* gaseous Cr(CO)4(PH3), name: tetracarbonyl(phosphine)chromium: ωB97M-V//ωB97X-D3(BJ) Cr 3d contribution to the orbital from which the electron is removed in vertical ionisation 74 %, O 2p contribution to the orbital from which the electron is removed in vertical ionisation 13 %, C 2p contribution to the orbital from which the electron is removed in vertical ionisation 8 %, rms radius of the orbital vacated by ionization without geometry relaxation 1.6 Å